Computed values

## gaseous MoF5(SMe), name: pentafluoro(methanethiolato)molybdenum
ωB97M-V//ωB97X-D3(BJ) results
remark: not checked against measurements; the ion is at best metastable
adiabatic ionization energy: 9.51 eV

## wurtzite GaN, iridium replacing gallium (Ir_Ga), charge -1, spin 3/2, about C3v symmetry, nucleus: Ga with 4 N at 1.95 Å, 5.25 Å from the atom with the most spin
PBEsol on HSE06 geometries results
remark: the isotropic part lacks core polarization
isotropic ⁶⁹Ga hyperfine coupling a: 10.5 MHz
axial ⁶⁹Ga hyperfine coupling b (A∥ = a + 2b): 0.49 MHz

## fluorinated rutile SnO2(110), with 4.7 terminal F and 4.7 bridging F per nm², O atom (in Cl2MoO2; bonded to Mo) of reacted MoO2Cl2 (turned into Cl2FMoO2 (with F from the slab, on F and Sn)), coverage 0.78 per nm²
HSE06 ΔSCF on r²SCAN+rVV10 geometries results
remark: not checked against measurements; other products may be lower
core-level O 1s binding-energy shift (relative to O bonded to Mo in gaseous MoO2Cl2): -0.42 eV

## interstitial H near the interface of nitrided SiO2 on Si(110), 9.4 Å from interface 1 into the Si, q = +1: bonded to 2 Si, q = -1: bonded to 1 Si
TASK results
remark: one site in one model; a metastable level in HSE06; the same calculation in HSE06 missed its lab check
transition level above valence band of Si (+1/0): 0.68 eV

## reaction Pt(MeCp)(CH3)2* → Pt(CH3)2* + (MeCp)* on Si-terminated PtSi(011) (axes b < a < c)
harmonic transition-state theory on rev-vdW-DF2 results
remark: this method missed its lab check on barriers
log10 of the forward rate constant in s⁻¹ (200 °C): 10.0
log10 of the forward rate constant in s⁻¹ (300 °C): 10.5
log10 of the forward rate constant in s⁻¹ (400 °C): 10.9

## bixbyite In2O3 [Ia-3, #206], zinc-fluorine pair (Zn_In–F_i), charge -1, spin 1/2, on the In site with 6 O at a mean 2.18 Å, about C1 symmetry, nucleus: In with 6 O at 2.15 to 2.24 Å, 4.51 Å from the atom with the most spin
DD-PBE0 on HSE06 geometries results
remark: the isotropic part lacks core polarization
isotropic ¹¹⁵In hyperfine coupling a: -21.6 MHz
axial ¹¹⁵In hyperfine coupling b (A∥ = a + 2b): 1.52 MHz

## cluster of 2 Co atoms on the bare (010) surface of α-MoO3, lowest-energy isomer identified, without surface reaction
r²SCAN+rVV10 results
remark: this method missed its lab check; may include a change of the surface itself; an atom lies within the surface; the reference is hcp Co, though this method puts fcc lower
energy per atom relative to the bulk metal: 0.92 eV

## excess oxygen atom in a-Ru80P20, no ZPVE, mean of per-cell values
r²SCAN results
remark: not checked against measurements; a most stable site has a host atom moved to another place, and a lower one may have been missed; a learned potential made the glass
solution energy at the most stable site (per atom, from triplet O2 gas): -0.71 eV

## GaInZnO4 [R3m, #160], tin replacing indium (Sn_In), ordered model, q = +1, n_def = 1×10²⁰ cm⁻³, without phonon-carrier scattering
HSE06 (partly with r²SCAN force constants) + T-matrix and Boltzmann transport results
remark: the same calculation in r2SCAN missed its lab check on dopants that give free carriers; the defect's scattering is probably a little low; the real, disordered material conducts heat much less well
lattice thermal conductivity at 300 K (along c): 17.4 W/(m K)

## ordered In0.25Al0.75P [P-43m, #215], tungsten replacing aluminum (W_Al), ordered alloy
HSE results
remark: a charge may not be stable
highest stable charge: 2 e

## reaction Ru(CH3)Cp(CO)2* → Ru(cyclo[CCHCHCHCH])(CH3)(CO)2* + H* on Ru(0001) precovered with 6.3 CH3 per nm², slab area 1.59 × 10⁻¹⁴ cm² per cell
RPBE//rev-vdW-DF2 results
remark: the layer rearranges into a higher form than its reference, and a lower one may exist; the search may have missed a lower arrangement of the layer; the reactant is unbound in this method, so this means little
activation barrier from the adsorbed reactant: 0.72 eV

## a-GaF3, reaction Ga(C2H5)* + F* + C2H6(g) → Ga(C2H5)2* + HF(g) at a top Ga atom (originally bonded to 5 F), periodic surface cell, 1.39 nm² in area
RPBE//r²SCAN+rVV10 results
remark: not checked against measurements; a state may be metastable; one site of one small amorphous model
reaction energy of the ligand's uptake: 1.84 eV

## Mo(C6H6)2* → Mo(C6H6)* + C6H6* on Mo(110)
harmonic transition-state theory on RPBE//rev-vdW-DF2 results
remark: an adsorbate's ring lies on the surface, and has nearly left its metal; the path may rise further; only an estimate, as no saddle converged
log10 of the backward rate constant in s⁻¹ (300 °C, per site at unit coverages): -9.9

## reaction Ir(EtCp)(cod)* → Ir(cod)* + (EtCp)* on Ir(211) precovered with 7.7 CO per nm², 1.82 nm² cell, cod: 1,5-cyclooctadiene
rev-vdW-DF2 results
remark: this method missed its lab check on clean surfaces' barriers; any barrier to entering the layer is left out; DFT didn't follow the whole path
energy of the transition state relative to the gas-phase reactant: -0.86 eV

## zinc-blende GaAs, tin replacing arsenic (Sn_As), charge 0, spin 1/2, about C1 symmetry, nucleus: As with 4 Ga at 2.44 to 2.46 Å, 4.06 Å from the atom with the most spin
HSE results
remark: probably depends on the cell's size; sensitive to the k-mesh
quadrupole coupling eQVzz/h of ⁷⁵As: 15.1 MHz
field-gradient asymmetry η: 0.70
net spin on the atom (in its Voronoi cell): 0.047 electrons
net s spin on the atom (in its PAW sphere): 0.001 electrons
net p spin on the atom (in its PAW sphere): 0.027 electrons
net d spin on the atom (in its PAW sphere): 0.001 electrons

## AlN(10-10) with OH on all top-layer Al sites and H on all top-layer N sites, one per site, recoil ejection of H from the surface, PKA: outermost H with 1 H–O bond to the surface, direction: outward normal, cell: 0.93 nm², temperature: 0 K
r²SCAN molecular dynamics results
remark: not checked against measurements
outward kinetic energy left to the H once it has escaped (estimated after a recoil of 6.419 eV): 0.14 eV
outward kinetic energy left to the H once it has escaped (estimated after a recoil of 8.015 eV): 2.02 eV